## SrCaO2 [P4/mmm, no. 123], neutral point defect Ca_i, supercell size: 32 atoms, reference: pure elements
AM05 results
remark: doubtful: it includes the strain energy of another functional's geometry
formation energy: 5.60 eV

## Ga2Al2BAs5 [R3m], (11-20) surface, 7.8 Å film
hybrid DFT (HSE06) results
mean distance to the nearest neighbour: 2.317 Å
distance between the film's outermost nuclei: 6.600 Å
shortest distance between two atoms: 2.029 Å

## InGeS3 [P-31m, no. 162]
SevenNet-l3i5+D3(BJ) (machine-learned potential) results
bulk modulus: 35 GPa

## YScIn2N4 [P21/m], (010) surface, 5.0 Å film
HISS results
electron affinity: 2.72 eV

## HfRhPtIn, (100)-oriented slab, ca. 8 Å thick, outermost indium exchanged for thallium
DFT (r2SCAN) results
work function: 4.24 eV

## TaPtCu4 [F-43m, no. 216], point defect Ni_Cu, dopant: Ni, 25%
r²SCAN+SOC results
remark: doubtful: the average over energy may be far from the value at the Fermi level itself, and can even change the other way
density of states within about 0.4 eV of the Fermi level: 0.468 states/eV per atom

## HfTaIr6 [Fm-3m, no. 225]
PET-MAD-S 1.6 (machine-learned potential) results
volume: 15.1 Å³/atom

## Hf2Co3Si4 [P21/c], neutral Co vacancy (6-fold site), 36-atom cell, from the pure elements
DFT-PBEsol results
formation energy: 2.14 eV

## FePdNi(100) surface [I4mm, no. 107], film thickness 5.2 Å
hybrid DFT (HSE06) results
calculated band gap: 0.00 eV

## FePt6Cu [Fm-3m, no. 225], neutral point defect Fe_Cu, supercell size: 32 atoms, reference: pure elements
r²SCAN+rVV10 results
remark: not the ground state
formation energy: -0.87 eV

## Sc3Rh2, (0001)-oriented slab, ca. 11 Å thick, outermost scandium exchanged for hafnium
DFT-PBEsol results
mean distance to the nearest neighbour: 2.660 Å
height between the outermost atoms: 9.030 Å
distance from a replaced site to the nearest atom of the rest of the film: 2.562 Å

## Ba3NbCr2O9 [P-3m1, no. 164], neutral point defect Nb_Cr, cell size N_atoms = 30
DFT (r2SCAN) results
mean outward shift of the defect site's first shell of neighbours: -0.003 Å
largest shift of a host atom: 0.123 Å

## AuCu5Sn4Bi2 [P3m1, no. 156], point defect Si_Bi (next to 6 Cu), 1 out of 6
MACE-MPA-0 (machine-learned potential) results
substitution energy: 0.19 eV

## Y4PtZn2Al [R-3m, no. 166]
DFT-PBEsol results
formation energy: -0.60 eV/atom

## SrSnS2F [P4/nmm, no. 129]
DFT-PBEsol results
density of states within about 0.2 eV of the Fermi level: 0.202 states/eV per atom

## Na5GaGe2 [P21/m, no. 11]
hybrid DFT (HSE06) results
calculated smallest direct gap: 1.013 eV